At the DFT-r2SCAN level, LiBePO4 (Pna21) shows a calculated band gap of 7.17 eV.
According to DD-r²SCANH with spin-orbit coupling, Y(OH)F2·H2O (C2/m) has a calculated band gap of 10.23 eV.
According to DFT-HSE06, pilsenite (Bi4Te3) has a calculated band gap of 0.00 eV.
At the DD-r²SCANH with spin-orbit coupling level, Y(OH)2F (P21/m) shows a calculated band gap of 8.56 eV.
At the r²SCAN+rVV10 level, SrHg3 (P63/mmc) shows a calculated band gap of 0.00 eV.
According to r²SCAN+D4, IrTeI (P-3) has a calculated band gap of 0.68 eV.
At the r²SCAN+rVV10 level, LaMg2RuO6 (C2/m) shows a calculated band gap of 1.52 eV.
According to DFT-r2SCAN, LiTa2NSe2 (R-3m) has a calculated band gap of 0.00 eV.